{"formula": "LiCoGe", "sg": "P4/nmm", "xc": "PET-OMat, harmonic, on a structure that the potential relaxed and DFT didn't", "lowest optical phonon at Γ (negative if imaginary) by a learned potential [cm⁻¹]": 131, "highest phonon at Γ without the LO shift by a learned potential [cm⁻¹]": 328, "lowest phonon among the waves that double the cell (negative if imaginary) by a learned potential [cm⁻¹]": 30, "most imaginary phonon (negative, or 0 if there is none) by a learned potential [cm⁻¹]": 0, "top of the phonon spectrum by a learned potential [cm⁻¹]": 336, "mean phonon frequency by a learned potential [cm⁻¹]": 226}
{"formula": "Li2PdAg2", "sg": "R-3m", "xc": "r²SCAN", "density [g/cm³]": 7.24, "cohesive energy [eV/atom]": 2.81, "states at Fermi level [per eV per atom]": 0.287}
{"formula": "NiPdSi2 (nickel palladium silicide)", "sg": "Pmc2_1, no. 26", "xc": "r²SCAN", "net magnetic moment [μB/atom]": 0.0}
{"formula": "Ba2BiScO5 (barium bismuth scandium oxide)", "sg": "I4mm, no. 107", "case": "temperature: 300", "xc": "PET-MAD, anharmonic (SCPH), on a structure that the potential relaxed and DFT didn't", "lowest static frequency in the superlattice at 300 K by SCPH in a learned potential [cm⁻¹]": 35, "static frequency of the softest mode that doubles the cell at 300 K by SCPH in a learned potential [cm⁻¹]": 45, "static frequency of the lowest optical mode at Γ, if it's polar, at 300 K by SCPH in a learned potential [cm⁻¹]": 55, "anharmonicity σ at 300 K by SCPH in a learned potential": 0.26, "vibrational free energy at 300 K by SCPH in a learned potential [meV per atom]": 2.6, "temperature from which it is stable by SCPH in a learned potential [K]": 0.0}
{"formula": "Y2C3", "sg": "I-43d", "xc": "r²SCAN", "volume [Å³/atom]": 14}
{"formula": "PdBe4Zn", "sg": "F-43m", "xc": "r²SCAN", "phonon-limited resistivity at 300 K along the best direction in r2SCAN [μΩ cm]": 11.04, "ratio of the highest to the lowest resistivity by direction in r2SCAN": 1, "phonon-limited resistivity at 77 K by Ziman's formula in r2SCAN [μΩ cm]": 0.97, "rise of the phonon-limited resistivity with temperature at 300 K [% per K]": 0.462, "Drude lifetime of the electrons at 300 K in r2SCAN [fs]": 22.1, "plasma energy in r2SCAN [eV]": 4.48}
{"formula": "AuInS2", "sg": "R-3m", "xc": "r²SCAN", "formation energy [eV/atom]": -0.5}
{"formula": "Ti3H5Se8", "sg": "P-1", "xc": "r2SCAN+D4", "volume [Å³/atom]": 20}
{"formula": "NiSiSe", "sg": "Pca21", "xc": "r2SCAN+rVV10", "formation energy [eV/atom]": -0.3}
{"formula": "Ti(SeO3)2", "sg": "P3", "xc": "r2SCAN+rVV10", "formation energy [eV/atom]": -1.6}
{"formula": "intermetallic Li2PdPt", "sg": "R3m, no. 160", "xc": "r2SCAN, for the best-conducting or the mean polarisation", "energy of the lowest plasmon for the best-conducting or the mean polarisation [eV]": 8.98}
{"formula": "Ca2As (calcium arsenide)", "sg": "I4/mmm, no. 139", "xc": "r2SCAN+rVV10", "width of the hyperbolic range of photon energy [eV]": 0.00, "chroma C*": 9, "lightness L*": 59, "redness a*": 2, "yellowness b*": -9, "share of sunlight that a flat surface absorbs [%]": 70}